Computed values

compound & symmetry & functional & remark & direction-averaged hole mass m$_{h}$ (harmonic mean) [m_e] \\
\hline
CaHgI2 & R-3m & AM05 & doubtful & 0.689 \\